Simulation summary

wurtzite Al0.75Sc0.25N co-doped with Ti on 8.33% of cation sites and C on 8.33% of anion sites, no applied stress, one SQS realization with cell contents Al32Sc12Ti4C4N44 by PBEsol -> basal-plane static dielectric constant at fixed strain 10.74, ε33^S (static) 15.88
wurtzite AlN with Zn on 8.33% of the cation sites and Si on 8.33% of the cation sites, (0001) film at -3% biaxial strain, one quasi-random Al40Zn4Si4N48 cell by r²SCAN+rVV10 (remark: not checked against measurements) -> basal-plane static dielectric constant at fixed strain 7.70, ε33^S (static) 9.05
B-substituted wurtzite Ga0.75Sc0.25N (16.7% cation-site substitution), no applied stress, one SQS realization with cell contents Ga28Sc12B8N48 by r2SCAN (remark: not checked against measurements) -> basal-plane static dielectric constant at fixed strain 11.68, ε33^S (static) 14.62
wurtzite GaN with 16.7% Zn and 16.7% Hf on the cation sublattice, (0001) film, -2% biaxial strain, one Ga32Zn8Hf8N48 SQS by PBEsol (remark: not checked against measurements) -> basal-plane static dielectric constant at fixed strain 11.04, ε33^S (static) 12.90
La-substituted wurtzite Al0.75Sc0.25N (8.33% cation-site substitution), no applied stress, one SQS realization with cell contents Al32Sc12La4N48 by r2SCAN -> basal-plane static dielectric constant at fixed strain 10.85, ε33^S (static) 14.78
Lu-substituted wurtzite Al0.75Sc0.25N (4.17% cation-site substitution), no applied stress, one SQS realization with cell contents Al34Sc12Lu2N48 by r2SCAN -> basal-plane static dielectric constant at fixed strain 9.29, ε33^S (static) 12.33
B-substituted wurtzite AlN (8.33% cation-site substitution), (0001) film, -3% biaxial strain, one Al44B4N48 SQS by LDA (remark: not checked against measurements) -> basal-plane static dielectric constant at fixed strain 7.90, ε33^S (static) 9.45
wurtzite AlN with B on 16.7% of the cation sites and Lu on 16.7% of the cation sites, stress-free, one quasi-random Al32B8Lu8N48 cell by r2SCAN -> basal-plane static dielectric constant at fixed strain 10.14, ε33^S (static) 13.24
wurtzite Al0.75Sc0.25N co-doped with Be on 2.08% of cation sites and O on 2.08% of anion sites, no applied stress, one SQS realization with cell contents Al35Sc12BeN47O by r2SCAN -> basal-plane static dielectric constant at fixed strain 9.02, ε33^S (static) 12.00
wurtzite AlN in which Be replaces 18.8% of the cations and 6.25% of the N sites are left vacant for charge compensation, no applied stress, one SQS realization with cell contents Al39Be9N45 by HSE06 -> basal-plane static dielectric constant at fixed strain 7.64, ε33^S (static) 8.98
wurtzite-structure Al0.75Sc0.25N with 6.25% cation-site occupancy by zirconium and 2.08% charge-compensating metal-site vacancies, (0001) film, -2% biaxial strain, one Al32Sc12Zr3N48 SQS by LDA (remark: not checked against measurements) -> basal-plane static dielectric constant at fixed strain 9.88, ε33^S (static) 14.58
wurtzite GaN with 4.17% Sr and 4.17% Si on the cation sublattice, no applied stress, one SQS realization with cell contents Ga44Sr2Si2N48 by LDA (remark: not checked against measurements) -> basal-plane static dielectric constant at fixed strain 10.10, ε33^S (static) 11.16